Formula  Space group  Functional  Electrons per atom (filled shells, Ti 3d)  Band centre from the Fermi level (filled shells, Ti 3d) [eV]  Electrons per atom (filled shells, Zn 3d)  Band centre from the Fermi level (filled shells, Zn 3d) [eV]
tetragonal TiZn<sub>12</sub>  I4/mmm, no. 139  r2SCAN  3.3  -1.27  10  -8.03